1. zinc-blende Si0.5Ge0.5, pair made of Ga incorporated on the Si sublattice and a Si monovacancy (Ga_Si–V_Si), an ordered alloy, charge 0, spin 1/2, about C1 symmetry, nucleus: Ge with 2 Si at 2.43 to 2.45 Å and 1 Ga at 2.56 Å, 3.63 Å from the atom with the most spin: r2SCAN on HSE06 geometries (remark: the isotropic part lacks core polarization) ⁷³Ge Fermi contact hyperfine interaction -39.8 MHz, anisotropic ⁷³Ge hyperfine coupling constant b (A∥ = a + 2b) -2.20 MHz
2. germanium, Fe at a substitutional site (Fe_Ge), at the measured lattice, charge -2, spin 2, about D2d symmetry, nucleus: Ge with 4 Ge at 2.44 to 2.45 Å, 6.18 Å from the atom with the most spin, mean of 8 alike: DD-PBE0 on HSE06 geometries (remark: the isotropic part lacks core polarization) ⁷³Ge Fermi contact hyperfine interaction -2.80 MHz, anisotropic ⁷³Ge hyperfine coupling constant b (A∥ = a + 2b) -0.18 MHz
3. rutile germanium oxide in No. 136, pair made of Al incorporated on the Ge sublattice and N incorporated on the O sublattice (Al_Ge–N_O), charge +1, spin 1/2, about C1 symmetry, nucleus: Ge with 6 O at 1.82 to 2.03 Å, 2.78 Å from the atom with the most spin: DD-PBE0 on HSE06 geometries (remark: this charge is never the stable one; the isotropic part lacks core polarization) ⁷³Ge Fermi contact hyperfine interaction -7.31 MHz, anisotropic ⁷³Ge hyperfine coupling constant b (A∥ = a + 2b) -0.87 MHz